Formula	Space group	System	Functional	Remark	Formation energy E_f [eV]
β-trisilicon tetranitride	P6₃/m, No. 176	neutral Si monovacancy, 28-atom simulation cell, N-rich chemical potentials	PBE	doubtful: it includes the strain energy of another functional's geometry	8.33
K₂BrCl	P4/mmm, No. 123	neutral K monovacancy (next to 2 Br and 4 Cl), relative to the pure elements, supercell of 32 atoms	PBEsol	-	5.10
Be2YTaSi2	P-3m1	neutral Be interstitial, 24-atom cell, from the pure elements	vdW-DF	doubtful: it includes the strain energy of another functional's geometry	2.76
AlSb	P1	neutral Al-on-Sb antisite (site 1 of 5), 30-atom cell, Sb-rich	PBEsol	-	0.40
Ag3Cd	P63/mmc	neutral Cd vacancy, 24-atom cell, Ag-rich	r²SCAN+D3(BJ)	doubtful: it includes the strain energy of another functional's geometry	1.05
Ga₃In₂Sb₅	Cm, No. 8	neutral Sb monovacancy (site 1 of 5), relative to the pure elements, supercell of 30 atoms	PET-OMat-S (machine-learned potential)	-	2.46
SnSiO₄	P2, No. 3	neutral O monovacancy (site 1 of 6), relative to the pure elements, supercell of 36 atoms	PBEsol	-	3.90
Mg₂SSe	R3̄m, No. 166	neutral Mg self-interstitial, relative to the pure elements, supercell of 28 atoms	PET-OMat-S (machine-learned potential)	-	3.94